Computed values

formula, system, functional, remark, "In 1s binding energy shift in the initial-state approximation, relative to the In mean in the pristine film [eV]", "ΔE_B(In 1s, initial state) with respect to the same site in the defect-free cell [eV]"
amorphous InGaZnO4 of low density (4.75 g/cm³), "In atom (with a share of the trapped electrons; neighbours O at 2.12, 2.18 and 2.30 Å; nearest metal Ga at 3.04 Å; 1.62 Å from the defect) at an O vacancy (charge 0; the missing O was bonded to 3 In and 1 Ga; nearest metals In at 1.6 Å, In at 2.2 Å, In at 2.5 Å, Ga at 2.6 Å and Zn at 3.4 Å)", r²SCAN, not checked against measurements; a learned potential made the glass; with the core hole its sign may differ, 0.10, -0.01